{"compound": "ordered Al₀.₅Ga₀.₅As", "space_group": "P3m1", "system": "constrained to the AlGaP₂ lattice", "method": "DFT-PBE", "static dielectric constant": 11.9}
{"compound": "ScAl₂N₃", "space_group": "P6₃mc", "system": "under +2.25% shear between [11̄00] and [112̄0]", "method": "DFT-PBEsol", "static dielectric constant": 10.8}
{"compound": "tetragonal silicon disulfide", "space_group": "I4̄2d", "system": "-0.8% equibiaxial strain in (001)", "method": "DFT-PBE", "static dielectric constant": 7.5}
{"compound": "Mg₂SnSe₃", "space_group": "Immm", "system": "constrained to the Mg₂SnS₃ lattice", "method": "DFT-PBEsol", "remark": "doubtful", "static dielectric constant": 33.7}
{"compound": "rhombohedral perovskite lanthanum aluminate", "method": "DFT-PBEsol", "static dielectric constant": 26.7, "experimental value": "static permittivity 24.1 (single crystal, K11 and K33 about equal, at 145 GHz)"}
{"compound": "potassium zinc fluoride fluoroperovskite", "system": "-1.6% uniaxial strain parallel to [001]", "method": "DFT-r2SCAN", "static dielectric constant": 8.3, "experimental value": "unstrained KZnF3 (Pm-3m): static permittivity 8.85"}
{"compound": "ordered ZnS₀.₄Se₀.₄Te₀.₂", "space_group": "I4̄m2", "system": "+3% uniaxial strain parallel to [001]", "method": "DFT-PBEsol", "remark": "doubtful", "static dielectric constant": 10.6}
{"compound": "YInN₂", "space_group": "P4/nmm", "system": "+1.5% equibiaxial strain in (001)", "method": "DFT-PBE", "remark": "doubtful", "static dielectric constant": 212.6}